K3IrO4 (I4/mmm, no. 139); r2SCAN; iridium electric field gradient (Vzz) 26.7 ×10²¹ V/m²; EFG asymmetry parameter η at the Ir site 0.00; absolute value of the nuclear quadrupole coupling constant of iridium 527 MHz; maximum iridium nuclear quadrupole resonance (NQR) frequency 264 MHz; EFG asymmetry parameter η at the O site 0.13